Within DFT-r2SCAN, NiAs-type CrTe (P63/mmc) is found to have a density of 6.28 g/cm^3, a cohesive energy of 3.25 eV/atom and a DOS at E_F of 0.375 per eV per atom.
Within DFT-r2SCAN, YGa3O6 (P63/mmc) is found to have a density of 6.51 g/cm^3, an energy above the lowest-energy combination of other phases of 335 meV atom⁻¹ and a cohesive energy of 5.21 eV/atom.
La2AlN3 (Cmc21) (nonmagnetic calculation) was studied in DFT-r2SCAN, where its density equals 5.93 g/cm^3 and its cohesive energy equals 5.81 eV/atom.
Within DFT-r2SCAN, RuAl2Si (Pna21) is found to have a density of 5.06 g/cm^3, an energy above the lowest-energy combination of other phases of 137 meV atom⁻¹, a cohesive energy of 4.98 eV/atom and a DOS at E_F of 0.26 per eV per atom.
Experiment gives Sc2Si2O7 (C2/m) a density of 3.3 g/cm³ (thortveitite). thortveitite-type Sc2Si2O7 was studied in DFT-r2SCAN, where its density equals 3.39 g/cm^3, its energy above the lowest-energy combination of other phases equals -31 meV atom⁻¹ and its cohesive energy equals 6.83 eV/atom.
Within r2SCAN+rVV10, InAlNbSe5 (Pc) is found to have a density of 5.05 g/cm^3, an energy above the lowest-energy combination of other phases of 38 meV atom⁻¹ and a cohesive energy of 4.20 eV/atom.
Within r2SCAN+rVV10, Al(NO3)2F (P-1) is found to have a density of 2.62 g/cm^3, an energy above the lowest-energy combination of other phases of -6 meV atom⁻¹ and a cohesive energy of 4.37 eV/atom.
SrMgZr2N4 (R-3m) was studied in DFT-r2SCAN, where its density equals 5.61 g/cm^3, its energy above the lowest-energy combination of other phases equals 28 meV atom⁻¹ and its cohesive energy equals 5.81 eV/atom.
Within r2SCAN+rVV10, ZrSnW2N6 (P21/c) is found to have a density of 8.66 g/cm^3, an energy above the lowest-energy combination of other phases of 62 meV atom⁻¹ and a cohesive energy of 6.20 eV/atom.
GeRu2O7 (P21/m) was studied in r2SCAN+rVV10, where its density equals 6.24 g/cm^3, its energy above the lowest-energy combination of other phases equals 71 meV atom⁻¹ and its cohesive energy equals 4.99 eV/atom.
Within DFT-r2SCAN, Mn5AgGe4 (Cm) is found to have a density of 7.20 g/cm^3, an energy above the lowest-energy combination of other phases of 78 meV atom⁻¹, a cohesive energy of 3.53 eV/atom and a DOS at E_F of 0.45 per eV per atom.
Within r2SCAN+rVV10, MgSiO2(TeO3) (P-1) is found to have a density of 4.17 g/cm^3, an energy above the lowest-energy combination of other phases of 117 meV atom⁻¹ and a cohesive energy of 5.19 eV/atom.
Within DFT-r2SCAN, Ru2Cu4Si (Cmc21) is found to have a density of 9.46 g/cm^3, an energy above the lowest-energy combination of other phases of 57 meV atom⁻¹, a cohesive energy of 4.82 eV/atom and a DOS at E_F of 0.53 per eV per atom.
RuPd3P5 (Cmc21) was studied in r2SCAN+rVV10, where its density equals 7.15 g/cm^3, its energy above the lowest-energy combination of other phases equals 178 meV atom⁻¹, its cohesive energy equals 4.59 eV/atom and its DOS at E_F equals 0.44 per eV per atom.
Within DFT-r2SCAN, In3O4 (P21/c) is found to have a density of 6.67 g/cm^3, an energy above the lowest-energy combination of other phases of 50 meV atom⁻¹ and a cohesive energy of 4.37 eV/atom.
Within DFT-r2SCAN, Y2Cu5Bi (Pmm2) is found to have a density of 8.02 g/cm^3, an energy above the lowest-energy combination of other phases of 156 meV atom⁻¹, a cohesive energy of 4.02 eV/atom and a DOS at E_F of 0.41 per eV per atom.